First-principles data

[detailed balance with unit sticking on rev-vdW-DF2] MoH2(EtCp)2 adsorbed on Mo(110) (remark: this method missed its lab check on binding energies): log₁₀ of the desorption rate coefficient in s⁻¹ at 200 °C = -33.8, log₁₀ of the desorption rate coefficient in s⁻¹ at 300 °C = -24.7, log₁₀ of the desorption rate coefficient in s⁻¹ at 400 °C = -18.4